Simulation summary

Formula  Symmetry  Case  Method  Remark  Result
hydrogen-passivated Si(100)-2×1 surface with one hydrogen atom on each dimer atom  -  etch step (*Si)2(*SiH)Si• + IF5(g) → (*Si)2(*SiH)SiF + IF4(g) (the dangling bond taking F from IF5), 1.18 nm² cell  HSE06-D3(BJ)//r2SCAN+rVV10 with a ωB97M-V cluster correction  r2SCAN+rVV10 missed its lab check on barriers; other bonds change too; semilocal DFT tends to lower or remove radicals' barriers  ΔE‡_rev (adsorbed products → TS) 3.63 eV; overall barrier height (greatest energy of any state above any preceding one, desorption steps included) 1.72 eV
diffusion of the pair of substitutional Ti and a vacancy on Rh sites along the Σ5 (310)[001] symmetric tilt grain boundary in CsCl-type RhAl  -  -  PBEsol  not checked against measurements; a path might leave an antisite behind; may depend on the cell's width; not relaxed in its magnetic state  minimum migration barrier over directions, relative to the bulk value -2.29 eV; migration barrier in the easiest direction minus the bulk's, plus the segregation energy -4.00 eV
gaseous SnMe3F  -  name: fluorotrimethyltin  binary-encounter-Bethe (BEB) theory on Hartree-Fock orbitals with an ωB97M-V threshold  this method missed its lab check  peak electron-impact total ionization cross section (TICS) 13.1 Å²
GaAs (F-43m) with Y on 3.12% of the Ga sites (6.9×10²⁰ cm⁻³)  -  periodic array of neutral dopants, at the undoped r2SCAN lattice, no spin-orbit coupling  r2SCAN  not checked against measurements  conduction band velocity renormalization v/v_undoped at the nominal Fermi level for one electron per dopant (corrected for Brillouin-zone folding) 0.96; conduction-band spectral weight after unfolding, at the energy one electron per impurity atom would reach 90 %; Y character of the conduction band at the Fermi level corresponding to one electron per dopant 1.4 %; pre-doping CB weight on the replaced atom at EF for 1 e⁻ per dopant 1.9 %
a-Ga2O3  -  O atom (bonded to 3 Ga at 1.86 to 1.90 Å) (the 4th highest in coupling of 4 such), defect-free, quenched sample 7  HSE06 on r2SCAN geometries  such values missed their lab check; a learned potential made the glass  ¹⁷O QCC (C_Q) 5.52 MHz
Pt(111)/Pca2_1-Hf0.5Zr0.5O2(111)/Pt(111) junction in short circuit  -  6 cation planes thick, ordered alloy, fcc Pt strained to fit the film, abrupt single-domain model, polarization counted from cubic fluorite, with 1/2 H added for each outermost cation at its top interface, polarized toward the top interface  r2SCAN+rVV10  not checked against measurements; an electrode reconstructed  fraction of the bulk out-of-plane polarization retained at the center of the film 94 %
α-GaN  -  S_N-Li_Ga pair, charge +1, spin 1, about Cs symmetry, nucleus: Ga with 4 N at 1.94 to 1.95 Å, 3.53 Å from the atom with the most spin, mean of 2 alike  r2SCAN on HSE06 geometries  the sign means little, as η is near 1  ⁶⁹Ga quadrupolar coupling constant CQ 1.97 MHz
gallium on the arsenic site near the HfO2/GaAs(110) interface  -  1.1 Å into the GaAs from interface 1, the upper (110) face of GaAs against HfO2, at a site bonded to 3 Ga + 1 Hf  HISS  one site in one model; the same calculation in HSE06 missed its lab check  defect effective U parameter centered on charge state +1 0.05 eV
a-InZnO (In:Zn = 5:1)  -  O atom (of a hydroxyl; neighbours In at 2.18 Å (which has 6 O), In at 2.19 Å (5 O), In at 2.32 Å (6 O); H at 0.983 Å; 0.98 Å from the defect) at interstitial H (charge +1; as a hydroxyl; nearest metals Zn at 2.3 Å, In at 2.4 Å, In at 2.4 Å, In at 2.6 Å and In at 3.7 Å)  HSE06 on r2SCAN geometries  such values missed their lab check; a learned potential made the glass  ¹⁷O QCC (C_Q) -4.39 MHz; EFG asymmetry parameter η 0.58
amorphous In-Ga-Zn oxide (In:Ga:Zn = 1:3:6)  -  Zn atom (with a share of the trapped electrons; neighbours O at 1.95, 2.01 and 2.04 Å; nearest metal In at 2.60 Å; 4.8 Å from the defect) at interstitial H (charge -1; as a hydroxyl; nearest metals Ga at 2.5 Å, Zn at 2.7 Å, Ga at 2.8 Å, Zn at 2.9 Å and In at 2.9 Å)  HSE06 on r2SCAN geometries  such values missed their lab check; a learned potential made the glass; metals trap two of the electrons, and in HSE06 such forms are almost never as stable as charge +1; includes a lasting rearrangement of the glass  nuclear quadrupole coupling constant C_Q of ⁶⁷Zn 19.7 MHz; EFG asymmetry parameter η 0.47
a-InGaO (In:Ga = 1:2)  -  O atom (bonded to 1 In and 2 Ga; to 2 In and 2 Ga without the defect; 2.91 Å from the defect) at an O vacancy holding one H (charge -1; as H on metal; the missing O was bonded to 2 In and 1 Ga; nearest metals Ga at 1.6 Å, In at 2.4 Å, In at 2.5 Å, Ga at 3.2 Å and Ga at 3.4 Å)  HSE06 on r2SCAN geometries  such values missed their lab check; a learned potential made the glass; metals trap two of the electrons, and in HSE06 such forms are almost never as stable as charge +1; includes a lasting rearrangement of the glass  ¹⁷O QCC (C_Q) 6.56 MHz
amorphous In-Ga-Zn oxide (In:Ga:Zn = 1:3:2)  -  O atom (bonded to 1 In, 1 Ga and 2 Zn; 3.74 Å from the defect) at interstitial H (charge +1; as a hydroxyl; nearest metals Ga at 2.5 Å, Ga at 2.5 Å, Ga at 3.3 Å, Zn at 3.4 Å and Ga at 3.5 Å)  r2SCAN  not checked against measurements; a learned potential made the glass; without the cell's charged background, about 0.2 eV higher per unit of positive charge; with the core hole its sign may differ  initial-state O 1s core-level binding energy shift relative to the O average in the defect-free film -0.22 eV; O 1s binding energy shift without final-state effects, relative to the same atom in the absence of the defect 0.02 eV
corundum (Al2O3)  -  Er_Al  DD-RSH-CAM  this charge state isn't settled  nearest-neighbour Er–O distance, charge state +2 2.01 Å; displacement of Er from the lattice site in charge state +2 0.49 Å
wurtzite AlN  -  C_N-B_Al pair, charge +2, Cs symmetry, atom: the defect's B, with 2 N and 1 C as neighbours  r2SCAN  -  ωE (stiffest axis, all other atoms clamped) 971 1/cm; ν̃_E (intermediate-stiffness axis, all other atoms fixed) 811 1/cm; single-atom vibrational frequency in the softest direction with all other atoms frozen 611 1/cm
Ru(0001) with no preadsorbed species  -  band of the symmetric In-C stretch of CH3 bonded to In (one mode per cell) at the reacting site after the step InMe3 → InMe2* + Me*, 1.0 nm² cell  rev-vdW-DF2  not checked against measurements; the product may have lower forms  infrared intensity per cell for polarization perpendicular to the surface 2.9 km/mol
cubic CNb  Fm-3m  Ag_Nb  RPBE on r2SCAN geometries  not checked against measurements; the ideal crystal is unstable in this method  dissolution energy of Ag with elemental bulk Ag and Nb as reference states 5.81 eV
interstitial O at the metastable form of the coincidence interface of NiAl(110) with N-terminated wurtzite AlN(000-1)  -  most stable site, one solute atom per 0.93 nm², matched at 8:11 surface cells, rotated by 12.4°, AlN strained by 3.7% and -2.7%  r2SCAN  an idealized interface, with no sites tried inside the AlN; the clean interface may be only metastable  Voronoi cell volume of the O solute 11.8 Å^3
bare (111)-oriented platinum surface  -  ordered monolayer of the carboxylic acid C13H23F3O2 (R-COOH → RCOO* + ½ H2, R = 12,12,12-trifluorododecyl)  rev-vdW-DF2  not checked against measurements; a small difference, which magnifies errors  differential reaction energy per molecule from 3.75 to 4.28 molecules/nm² (negative = favorable) -1.0 eV; differential reaction energy per molecule from 4.28 to 5.00 molecules/nm² (negative = favorable) -0.8 eV
Y2O3 (amorphous)  -  reaction Y-O + HCl → Y-Cl + H-O of one molecule with one Y-O bond, at one 2.16 Å bond picked as typical, with the attacked Y bonded to 5 O, and the leaving O to 4 Y at angles of 103°, 116° and 137° to the bond  r2SCAN+rVV10  this method missed its lab check on reaction energies; a learned potential made the glass; other bonds change too; the search is unsure in glasses with a metal; the molecule falls apart with no barrier; the attacked bond doesn't fully break; includes a lasting rearrangement of the glass  ΔG of reaction at 25 °C, 1 bar per gas 0.24 eV; ΔG of reaction at 400 °C, 1 bar per gas 0.85 eV; ΔG of reaction at 900 °C, 1 bar per gas 1.64 eV
3C-CSi  F-43m  Co_Si, net spin 0 μB at charge +1 and 1 μB at charge 0  DD-r2SCAN + one-dimensional multiphonon theory with HSE06 coupling  a lower electronic state was found; from an extrapolated curve; other routes probably dominate; such values missed their lab check badly, and real capture can be far faster  σn(T = 300 K) for direct multiphonon capture of an electron at a defect of charge +1 1e-18 cm²
reaction Ir(MeCp)(chd)(g) + 27/2 O2(g) → Ir(s) + 12 CO2(g) + 9/2 H2(g) + 3 H2O(g)  -  chd: 1,3-cyclohexadiene  ωB97M-V with measured sublimation enthalpies  this method missed its lab check  heat of reaction at 298 K (ΔH) -57.29 eV
cubic C  Fd-3m  N_C-Mg_C pair, charge +1, spin 1, about C3v symmetry, nucleus: C with 3 C at 1.48 to 1.49 Å and 1 Mg at 1.87 Å, with the most spin, mean of 3 alike  HSE06  -  isotropic ¹³C hyperfine coupling constant 30.7 MHz; axial component b of the carbon-13 hyperfine tensor (A∥ = a + 2b) 25.3 MHz; N↑ − N↓ in the atom's Voronoi cell 0.407 electrons; local s-channel spin population (PAW-sphere projection) 0.017 electrons; atomic p spin population ρp (PAW sphere) 0.272 electrons
bare (111)-oriented copper surface  -  C atom (bonded to O and 2 C; one of 2 alike) of intact adsorbed 2,2,6,6-tetramethyl-3,5-heptanedione (enol), coverage 0.67 per nm²  r2SCAN+rVV10  -  d(C–O) 1.27 Å; length of the shortest carbon–carbon bond 1.42 Å; maximum C–C bond length 1.53 Å; height relative to the topmost heavy atom of the surface before adsorption 3.3 Å
the gas-phase protolysis ReF6 + HCOOH → Re(HCOO)F5 + HF  -  -  ωB97X-D3(BJ)  -  S(products) − S(reactants) at 298 K and 1 bar -39.6 J/(mol K); ZPE contribution to the enthalpy of reaction -0.6 kJ/mol
AlSb (F-43m) with a substitutional cadmium concentration of 1.1×10²¹ cm⁻³ (6.25% of the aluminum sublattice)  -  periodic array of neutral dopants, at the undoped r2SCAN+rVV10 lattice, no spin-orbit coupling  HSE06 on r2SCAN geometries  not checked against measurements  hole–dopant scattering potential (rms matrix element × cell volume) for states 0.72 Å⁻¹ apart and 0.22 eV from the band edge 120 eV Å³
amorphous In-Ga-Zn oxide (In:Ga:Zn = 5:1:6)  -  Zn atom (with a share of the trapped electrons; neighbours O at 1.93, 1.95 and 2.40 Å; nearest metal Ga at 2.42 Å; 1.56 Å from the defect) at an O vacancy with one H 2.0 Å away (charge -1; as H on metal; the missing O was bonded to 1 In, 1 Ga and 1 Zn; the metals nearest to the vacant site are Zn at 1.6 Å, Ga at 1.7 Å, In at 2.3 Å, Zn at 3.4 Å and In at 3.4 Å)  HSE06 on r2SCAN geometries  such values missed their lab check; a learned potential made the glass; it may ionize in a larger cell; metals trap two of the electrons, and in HSE06 such forms are almost never as stable as charge +1  nuclear quadrupole coupling constant C_Q of ⁶⁷Zn 34.3 MHz; EFG asymmetry parameter η 0.39
HfO4Zr  Pc  N_O-F_O pair, polar orthorhombic phase, Hf and Zr in alternate (001) planes, charge +1, spin 1/2, on the O site with 1 Hf and 2 Zr at a mean 2.11 Å and the O site with 2 Hf and 1 Zr at a mean 2.11 Å, about C1 symmetry, nucleus: Hf with 1 N at 2.11 Å and 6 O at 2.12 to 2.23 Å, 2.11 Å from the atom with the most spin  PBEsol on HSE06 geometries  this charge is never the stable one; the isotropic part lacks core polarization  A_iso(¹⁷⁷Hf) -20.8 MHz; axial part (A∥ − A_iso)/2 of the ¹⁷⁷Hf hyperfine tensor 0.48 MHz
periclase (MgO)  -  V_Mg-Na_Mg pair, charge 0, spin 3/2, about Cs symmetry, nucleus: O with 6 Mg at 2.07 to 2.14 Å, 2.8 Å from the atom with the most spin  PBEsol on HSE06 geometries  -  ¹⁷O hyperfine coupling (Axx + Ayy + Azz)/3 -1.08 MHz; anisotropic ¹⁷O hyperfine coupling constant b (A∥ = a + 2b) -3.75 MHz; nuclear quadrupole coupling constant of ¹⁷O -1.02 MHz; N↑ − N↓ in the atom's Voronoi cell 0.072 electrons
the aqueous cleavage of the Zr-O bond of Zr(OH)3-OSi(OH)3 (a cluster model of a silicate of Zr) by H2O2 (keeping its O-O bond)  -  3 further explicit waters, etchant at 1 mol/L, a path on which the metal first binds the new group  LC-ωPBE-D3(BJ)/SMD//B3LYP-D4  this method missed its lab check; includes the metal's uptake of water; the metal may hold too few waters; forms with a further bridge, which can be much lower, were left out  Gibbs free energy of association of the separated reactants into the reactant complex at 25 °C -29.5 kJ/mol; G_rel of the 3rd TS (2 H transfers, T = 25 °C, separated reactants as reference) -22.7 kJ/mol
Ge–Si bond cleavage in Ge(SiH3)(OH)F-SiH3 (a cluster model of SiGe) by F⁻ in aqueous solution  -  3 further explicit waters, etchant at 1 mol/L, associative path  r2SCAN-D4/SMD//B3LYP-D4  this method missed its lab check; B3LYP-D4 and ωB97M-V disagree, so the saddle may be misplaced; ωB97M-V's barriers for Ge and SiGe are far above those from measured etch rates  overall free-energy barrier ΔG‡ (25 °C, largest climb from the reactants or any earlier minimum) 127.0 kJ/mol; log10 of the per-bond transition state theory rate in s⁻¹ at 25 °C in 1 M etchant -9.5
reaction of SnCl2I2 with HI to form SnClI3 and HCl in the gas phase  -  -  CCSD(T)//ωB97X-D3(BJ)  the same calculation in ωB97M-V missed its lab check on activation energies; its basis overbinds saddles with such heavy atoms, so the barrier is probably too low  singlet TS enthalpy relative to isolated reactants (T = 298 K) 74.3 kJ/mol
heavily doped InP (F-43m) with 3.12% substitution of In by Zr ([Zr] = 6.1×10²⁰ cm⁻³)  -  periodic array of neutral dopants, at the undoped r2SCAN+rVV10 lattice, site symmetry -42m, no spin-orbit coupling  r2SCAN  the same calculation in HSE06 missed its lab check; another form is close in energy, and other methods may prefer it; dopant states pin the Fermi level, so the carrier count is an estimate  BM shift (undoped host, RBA, same electron density n) 0.209 eV; optical effective mass for the same electron doping modeled by a rigid Fermi-level shift in the undoped host 0.123 m_0; bare plasma energy for the same number of electrons in the rigid bands of the undoped host 0.371 eV